AuCuSn₂ (P1), neutral Sn-on-Cu antisite defect (site 1 of 3), 24-atom cell
functional: WC
electronic density of states near the Fermi level (within about 0.4 eV): 0.378 states/eV per atom